Calculated properties

According to PBE+D4, Cd₂Ca₂AsPCl₂ (space group Pmm2) has a ΔE_mix vs. P6̄m2 CdCaAsCl and P6̄m2 CdCaPCl of -0.182 meV per atom.